Simulation summary

We ran r2SCAN+rVV10 on Nb1 Ni2 Se2 Te1 in P2₁/m and found that its n(Te 5p) per atom summed over filled states is 4.2, its centre of gravity of the occupied Te 5p states with respect to the Fermi energy is -3.29 eV, its n(Se 4p) per atom summed over filled states is 4.4 and its centre of gravity of the occupied Se 4p states with respect to the Fermi energy is -3.98 eV.
We ran r2SCAN on Mg4RhIrGe2 in P-6m2 and found that its n(Rh 4d) per atom summed over filled states is 8.7, its centre of gravity of the occupied Rh 4d states with respect to the Fermi energy is -2.61 eV, its n(Ir 5d) per atom summed over filled states is 8.4, its centre of gravity of the occupied Ir 5d states with respect to the Fermi energy is -2.85 eV, its n(Ge 4s) per atom summed over filled states is 1.6 and its centre of gravity of the occupied Ge 4s states with respect to the Fermi energy is -9.16 eV.
We ran r2SCAN on Pd4 Si3 Y2 Zn1 in P4̄m2 and found that its n(Si 3p) per atom summed over filled states is 3.0 and its centre of gravity of the occupied Si 3p states with respect to the Fermi energy is -3.37 eV.
When Ru1 Sn2 Y2 in C2/m is calculated with r2SCAN, the n(Y 4d) per atom summed over filled states is 2.0, the centre of gravity of the occupied Y 4d states with respect to the Fermi energy is -2.04 eV, the n(Ru 4d) per atom summed over filled states is 7.6, the centre of gravity of the occupied Ru 4d states with respect to the Fermi energy is -1.77 eV, the n(Sn 5s) per atom summed over filled states is 1.3 and the centre of gravity of the occupied Sn 5s states with respect to the Fermi energy is -7.76 eV.
When Ce1 Nb2 O8 Rb3 in P3̄m1 is calculated with r2SCAN+U, the n(Rb 4p) per atom summed over filled states is 5.9, the occupied Rb 4p band center relative to the valence band maximum is -11.81 eV, the n(Ce 5d) per atom summed over filled states is 1.2, the occupied Ce 5d band center relative to the valence band maximum is -5.18 eV, the n(Ce 4f) per atom summed over filled states is 1.2 and the occupied Ce 4f band center relative to the valence band maximum is -0.39 eV.
We ran r2SCAN on Cu1 Ga1 Nb1 Rh1 in F4̄3m and found that its n(Ga 4s) per atom summed over filled states is 1.1, its occupied Ga 4s band center relative to the valence band maximum is -7.46 eV, its n(Ga 4p) per atom summed over filled states is 2.5 and its occupied Ga 4p band center relative to the valence band maximum is -3.45 eV.
When C14 Laves phase TiCr₂ is calculated with r2SCAN, the n(Ti 3d) per atom summed over filled states is 2.8, the centre of gravity of the occupied Ti 3d states with respect to the Fermi energy is -1.43 eV, the n(Cr 3d) per atom summed over filled states is 5.2 and the centre of gravity of the occupied Cr 3d states with respect to the Fermi energy is -1.77 eV.
When TaNb3Ru6 in P21/m is calculated with r2SCAN, the n(Ta 5d) per atom summed over filled states is 3.7, the centre of gravity of the occupied Ta 5d states with respect to the Fermi energy is -3.56 eV, the n(Nb 4d) per atom summed over filled states is 4.0, the centre of gravity of the occupied Nb 4d states with respect to the Fermi energy is -3.07 eV, the n(Ru 4d) per atom summed over filled states is 7.3 and the centre of gravity of the occupied Ru 4d states with respect to the Fermi energy is -2.93 eV.
When C₇H₁₃Br₃OTe in P1̄ is calculated with r2SCAN+rVV10, the n(C 2p) per atom summed over filled states is 3.0, the occupied C 2p band center relative to the valence band maximum is -4.23 eV, the n(H 1s) per atom summed over filled states is 0.7, the occupied H 1s band center relative to the valence band maximum is -4.64 eV, the n(O 2p) per atom summed over filled states is 4.6 and the occupied O 2p band center relative to the valence band maximum is -3.88 eV.
When Cu1 Ge3 Y2 in Fmmm is calculated with r2SCAN, the n(Ge 4p) per atom summed over filled states is 3.0 and the centre of gravity of the occupied Ge 4p states with respect to the Fermi energy is -3.70 eV.
When Cl4 Cs1 Mn1 Rb1 in P2₁/m is calculated with r2SCAN+U+rVV10, the n(Cl 3p) per atom summed over filled states is 5.7 and the occupied Cl 3p band center relative to the valence band maximum is -1.95 eV.
We ran r2SCAN on Cr3 Fe1 Zr2 in C2/m and found that its n(Zr 4d) per atom summed over filled states is 3.1, its centre of gravity of the occupied Zr 4d states with respect to the Fermi energy is -1.81 eV, its n(Cr 3d) per atom summed over filled states is 5.0, its centre of gravity of the occupied Cr 3d states with respect to the Fermi energy is -2.03 eV, its n(Fe 3d) per atom summed over filled states is 6.6 and its centre of gravity of the occupied Fe 3d states with respect to the Fermi energy is -2.84 eV.
We ran r2SCAN+rVV10 on Br6 In1 Na1 Pa1 in P3̄1c and found that its n(Br 4p) per atom summed over filled states is 5.3 and its occupied Br 4p band center relative to the valence band maximum is -3.42 eV.
When Ba1 In1 Pd1 Zn1 in R3m is calculated with r2SCAN, the n(Ba 5p) per atom summed over filled states is 6.0, the centre of gravity of the occupied Ba 5p states with respect to the Fermi energy is -14.04 eV, the n(Pd 4d) per atom summed over filled states is 9.5, the centre of gravity of the occupied Pd 4d states with respect to the Fermi energy is -2.90 eV, the n(Zn 3d) per atom summed over filled states is 10 and the centre of gravity of the occupied Zn 3d states with respect to the Fermi energy is -7.32 eV.
We ran r2SCAN on Ca1 Cu1 Ge2 Si1 Sr1 in Fmmm and found that its n(Si 3p) per atom summed over filled states is 3.4 and its centre of gravity of the occupied Si 3p states with respect to the Fermi energy is -2.89 eV.
When Ba2 Ga1 Pd2 in Fdd2 is calculated with r2SCAN, the n(Ga 4p) per atom summed over filled states is 2.7 and the centre of gravity of the occupied Ga 4p states with respect to the Fermi energy is -1.85 eV.
When NaVOF₄·H₂O in Pna2₁ is calculated with r2SCAN, the n(F 2p) per atom summed over filled states is 5.6 and the occupied F 2p band center relative to the valence band maximum is -2.10 eV.
When Bi1 Zr7 in Fm3̄m is calculated with r2SCAN, the n(Zr 4d) per atom summed over filled states is 3.1, the centre of gravity of the occupied Zr 4d states with respect to the Fermi energy is -1.36 eV, the n(Bi 6s) per atom summed over filled states is 1.6, the centre of gravity of the occupied Bi 6s states with respect to the Fermi energy is -11.71 eV, the n(Bi 6p) per atom summed over filled states is 3.6 and the centre of gravity of the occupied Bi 6p states with respect to the Fermi energy is -3.63 eV.
When Al1 La1 Pd2 Zn1 in P4/nmm is calculated with r2SCAN, the n(Zn 3d) per atom summed over filled states is 10, the centre of gravity of the occupied Zn 3d states with respect to the Fermi energy is -7.41 eV, the n(Al 3p) per atom summed over filled states is 2.1 and the centre of gravity of the occupied Al 3p states with respect to the Fermi energy is -2.66 eV.
We ran r2SCAN on LaGaGe2O7 in P21/c and found that its n(Ga 4p) per atom summed over filled states is 0.7, its occupied Ga 4p band center relative to the valence band maximum is -3.61 eV, its n(Ge 4s) per atom summed over filled states is 0.6, its occupied Ge 4s band center relative to the valence band maximum is -7.04 eV, its n(Ge 4p) per atom summed over filled states is 1.0 and its occupied Ge 4p band center relative to the valence band maximum is -3.87 eV.
We ran r2SCAN+rVV10 on Cd3 Sb3 Tl2 in C2/m and found that its n(Cd 4d) per atom summed over filled states is 10, its occupied Cd 4d band center relative to the valence band maximum is -8.97 eV, its n(Tl 6s) per atom summed over filled states is 1.9, its occupied Tl 6s band center relative to the valence band maximum is -5.51 eV, its n(Tl 6p) per atom summed over filled states is 1.4 and its n(Sb 5s) per atom summed over filled states is 1.7.
When As1 Pd12 Sn3 in P4/mmm is calculated with r2SCAN, the n(Pd 4d) per atom summed over filled states is 9.3, the centre of gravity of the occupied Pd 4d states with respect to the Fermi energy is -3.01 eV, the n(Sn 5s) per atom summed over filled states is 1.4, the centre of gravity of the occupied Sn 5s states with respect to the Fermi energy is -7.86 eV, the n(Sn 5p) per atom summed over filled states is 2.4 and the centre of gravity of the occupied Sn 5p states with respect to the Fermi energy is -4.53 eV.
We ran r2SCAN on Au2 Ba8 Ir1 in C2/m and found that its n(Ba 5p) per atom summed over filled states is 6.0, its centre of gravity of the occupied Ba 5p states with respect to the Fermi energy is -14.39 eV, its n(Ir 5d) per atom summed over filled states is 8.9, its centre of gravity of the occupied Ir 5d states with respect to the Fermi energy is -1.88 eV, its n(Au 5d) per atom summed over filled states is 9.8 and its centre of gravity of the occupied Au 5d states with respect to the Fermi energy is -4.77 eV.
When Na3Bi2UTe6 in C2/m is calculated with r2SCAN+rVV10, the n(Te 5s) per atom summed over filled states is 1.8, the occupied Te 5s band center relative to the valence band maximum is -11.23 eV, the n(Te 5p) per atom summed over filled states is 4.7 and the occupied Te 5p band center relative to the valence band maximum is -2.76 eV.